trigonal NbMoN (space group P31m, trigonal) by DFT (PBEsol) -> calculated band gap 0.00 eV
AgAlTe2 (space group I-42d), at 4 GPa by HSE06 hybrid DFT -> calculated band gap 2.38 eV [measured: AgAlTe2 (chalcopyrite, I-42d) at ambient pressure: band gap = 2.27 eV (direct)]